formula, symmetry, functional, electron effective mass [m_0]
monoclinic LuAg₂FeO₄, C2/m, r2SCAN, 1.31